TM run on La2PTe (R3m), neutral P vacancy, 28-atom cell, from the pure elements (remark: doubtful: it includes the strain energy of another functional's geometry) finished: defect formation enthalpy ΔHf = 4.1 eV
HSE run on ordered GaP₀.₂As₀.₄Sb₀.₄ (No. 8), (0 1 0) surface plane, 6.1-Å-thick slab finished: ionization energy = 5.3 eV
MACE-MPA-0 (machine-learned potential) run on MnGa (R-3m) finished: ΔEf = -0.2 eV/atom
HISS run on Co₃PdNi₂ (No. 123), (1 1 0) surface plane, 5.3-Å-thick slab (remark: doubtful: the cells may be in different spin or electronic states, so their differences needn't come from the stated change) finished: total magnetic moment per atom = 1.5 μB per atom
r²SCAN run on ordered InCl₀.₆I₀.₄ (No. 12), (0 1 0) surface plane, 9.5-Å-thick slab finished: ionization energy = 5.3 eV
HSE run on NbW3Se7Te (P3m1), neutral Se vacancy (site 4 of 7), 48-atom cell, from the pure elements (remark: doubtful: it includes the strain energy of another functional's geometry) finished: defect formation enthalpy ΔHf = 2.1 eV
LDA run on NiGaF₆ (No. 148), (101̄0) surface plane, 5.6-Å-thick slab finished: largest atomic spin magnetic moment = 1.949 μ_B
r²SCAN run on TeSe₂, neutral Te vacancy (VTe) in a sheet, 36 atoms per supercell finished: distance between the outermost atomic planes = 3.330 Å, mean outward relaxation of the nearest neighbours around the defect = 0.062 Å, largest displacement magnitude among host-lattice atoms = 0.127 Å